- IrMn6Ge in Fm-3m: r2SCAN energy of formation -0.21 eV/atom
- CdNa2GeS4 in Pc: HSE06 calculated least direct gap 3.57 eV
- V2LaBaO6 in P4/mmm, double counting: following, bands: r2scan, kelvin: 600: r2SCAN+DMFT at 600 K, paramagnetic paramagnet's gap by DMFT 0.0 eV, largest instantaneous local moment along one axis by DMFT 1.76 μB
- Al4MoC3 in P63/mmc: r2SCAN volume 13.3 Å³/atom
- FeKSe2 in C2/c: r2SCAN energy of formation -0.89 eV/atom
- Sr2MgHgSn2 in P3m1, (01-12) surface: r2SCAN+rVV10 surface energy 0.79 J/m2
- Mn3CoSb5 in P63/mmc: r2SCAN+rVV10 energy of formation -0.14 eV/atom
- IrInFeS5 in P2/m: r2SCAN+rVV10 largest atomic moment 3.40 μB, magnetisation 0.00 T, lead of parallel spins over the best other order -280 meV per magnetic atom